DFT results

The etch step (*Si)2(*SiBr)SiBr + HCl(g) → (*Si)2SiBrCl + *SiHBr (HCl breaking the Si-Si dimer bond) on Si(100)-(2×1), with one Br on each dimer atom (1.18 nm² cell) was studied in r2SCAN+rVV10 (remark: its k-points omit Γ, so the gap may be too wide), where its highest occupied level of the slab (before the step, relative to vacuum) equals -5.95 eV and its lowest unoccupied level of the slab (before the step, relative to vacuum) equals -4.47 eV.